alpha-quartz silicon(IV) oxide, Na_i defect, charge 0, spin 1/2, about C1 symmetry | DFT-HSE06 (remark: this charge is never the stable one) | net spin on all the Na atoms: 0.00 electrons | net spin on all the O atoms: 0.41 electrons | net spin on all the Si atoms: 0.59 electrons